FeTaTe$_3$ (iron tantalum telluride) in P2$_1$/m (ferromagnetically ordered) was studied in HLE17, where its density of states within about 0.2 eV of the Fermi level equals 0.607 states/eV per atom, its spin polarisation near the Fermi level equals -36.84 % and its largest spin moment on one atom equals 2.725 μB.
Within DFT (r2SCAN), the Mo-Ru-Al compound MoRu$_2$Al$_6$ in Fmmm (biaxially strained by -1% in the (001) plane) is found to have a density of states within about 0.2 eV of the Fermi level of 0.643 states/eV per atom, an energy relative to the unstrained cell of 2.886 meV/atom and a mean in-plane stress, positive in tension of -3.218 GPa.